{"formula": "NiAl (CsCl prototype), Σ5 (310)[001] symmetric tilt GB, Ti on Al site", "case": "one segregated atom for every 0.78 nm² of boundary", "xc": "r2SCAN meta-GGA", "remark": "not checked against measurements; the host has moments that may be an artifact", "ΔW_sep per solute atom (Rice-Wang), solute at the most stable site of either fracture surface, negative for embrittlement [eV]": 0.10, "W_sep(segregated) − W_sep(clean), solute at the lowest-energy site on either fracture surface [J m-2]": 0.02, "E(solute at its most stable site on either fracture surface) − E(solute substituted in bulk NiAl) [eV]": -0.19}
{"formula": "Si substituting for Al at the coincidence interface of NiAl(110) with O-terminated α-quartz SiO2(0001)", "case": "one solute atom per 1.74 nm², matched at 15:8 surface cells, rotated by 30°, SiO2 strained by 2.9% and 0.8%", "xc": "r2SCAN meta-GGA", "remark": "this method missed its lab check; an idealized interface, with no sites tried inside the SiO2; the partner has distorted; the conductor would break within itself first; the fracture surfaces are metastable; the bare oxygen-rich face may have a lower form", "solute-induced change in the work of separation per solute atom in the Rice-Wang model, solute on the NiAl side after fracture (negative = embrittling) [eV]": 0.07, "segregation-induced change in W_sep per unit area (solute staying on the NiAl fracture surface) [J m-2]": 0.01}
{"formula": "Mn segregated at the Σ5 (210)[001] symmetric tilt grain boundary in fcc Ir", "case": "one segregated atom for every 0.83 nm² of boundary", "xc": "RPBE", "remark": "only its sign in r2SCAN was checked against measurements; the fracture surfaces are metastable", "ΔW_sep per solute atom (Rice-Wang), solute at the most stable site of either fracture surface, negative for embrittlement [eV]": -0.65}
{"formula": "interstitial C at the coincidence interface of Si-terminated CoSi2(111) with N-terminated WC-type TaN(0001)", "case": "one solute atom per 0.86 nm², matched at 7:12 surface cells, rotated by 10.9°, TaN strained by -2.2% and -2.2%", "xc": "DFT (PBEsol)", "remark": "the same calculation in r2SCAN missed its lab check; an idealized interface, with no sites tried inside the TaN; a lower structure may exist; the clean interface may be only metastable; a lower, rearranged form isn't counted; the conductor would break within itself first; the fracture surfaces are metastable", "solute-induced change in the work of separation per solute atom in the Rice-Wang model, solute on the TaN side after fracture (negative = embrittling) [eV]": 0.56}
{"formula": "B-doped Σ7 (0001) twist grain boundary in hcp Ru", "case": "one segregated atom for every 1.33 nm² of boundary", "xc": "DFT (PBEsol)", "remark": "only its sign in r2SCAN was checked against measurements", "ΔW_sep per solute atom (Rice-Wang), solute at the most stable site of either fracture surface, negative for embrittlement [eV]": 0.25}
{"formula": "copper impurity at the CSL Σ3 (111)[1-10] symmetric tilt boundary in face-centred cubic rhodium", "case": "one segregated atom for every 0.75 nm² of boundary", "xc": "r2SCAN meta-GGA", "remark": "only its sign was checked against measurements; the host has moments that may be an artifact", "ΔW_sep per solute atom (Rice-Wang), solute at the most stable site of either fracture surface, negative for embrittlement [eV]": -0.26, "W_sep(segregated) − W_sep(clean), solute at the lowest-energy site on either fracture surface [J m-2]": -0.06}
{"formula": "Ti replacing Si at the Σ11 (113)[1-10] STGB in fluorite-structure CoSi2", "case": "one segregated atom for every 0.94 nm² of boundary", "xc": "r2SCAN meta-GGA", "remark": "not checked against measurements; the host has moments that may be an artifact; the fracture surfaces are metastable", "Rice-Wang strengthening energy per solute atom (positive = strengthening, negative = embrittling), solute left at its as-cleaved site [eV]": 0.20, "W_sep(segregated) − W_sep(clean), as-cleaved solute position [J m-2]": 0.03, "ΔE_seg,surf vs substitutional site in bulk CoSi2, as-cleaved solute position, negative if bound [eV]": -0.41}
{"formula": "cadmium at the (11-21)[1-100] symmetric tilt grain boundary in hcp titanium", "case": "one segregated atom for every 0.74 nm² of boundary", "xc": "RPBE", "remark": "only its sign in r2SCAN was checked against measurements; the host has moments that may be an artifact", "Rice-Wang strengthening energy per solute atom (positive = strengthening, negative = embrittling), solute left at its as-cleaved site [eV]": -1.02}
{"formula": "Ga segregated at the Σ5 (310)[001] symmetric tilt grain boundary in fcc Cu", "case": "one segregated atom for every 0.81 nm² of boundary", "xc": "DFT (PBEsol)", "remark": "only its sign in r2SCAN was checked against measurements", "Rice-Wang strengthening energy per solute atom (positive = strengthening, negative = embrittling), solute left at its as-cleaved site [eV]": -0.27}
{"formula": "nitrogen at the coincidence-lattice interface of rhodium (111) with the titanium-terminated (111) face of TiN", "case": "Γ = 1/1.00 atoms/nm², 16:13 interface supercell, twisted by 13.9°, TiN lattice strained -0.4% and -0.4%", "xc": "DFT (PBEsol)", "remark": "the same calculation in r2SCAN missed its lab check; an idealized interface, with no sites tried inside the TiN; the conductor would break within itself first", "change in ideal work of separation per segregant atom, Rice-Wang thermodynamic model, segregant on the Rh fracture surface (negative if embrittling) [eV]": -0.20}
{"formula": "H at the Mo(110)/TaN(0001) coincidence interface with N-terminated WC-type TaN", "case": "Γ = 1/1.05 atoms/nm², 15:14 interface supercell, twisted by 0.4°, TaN lattice strained 1.4% and -0.7%", "xc": "RPBE", "remark": "the same calculation in r2SCAN missed its lab check; an idealized interface, with no sites tried inside the TaN; the fracture surfaces are metastable", "solute-induced change in the work of separation per solute atom in the Rice-Wang model, solute on the TaN side after fracture (negative = embrittling) [eV]": -0.99}
{"formula": "Cu substituting for Sc at the Σ3 (112)[1-10] symmetric tilt grain boundary in L12 Al3Sc", "case": "one solute atom per 1.64 nm²", "xc": "DFT (PBEsol)", "remark": "not checked against measurements; the cut leaves faces that lie above the crystal's plain ones", "ΔW_sep per solute atom (Rice-Wang), solute at the most stable site of either fracture surface, negative for embrittlement [eV]": -0.93}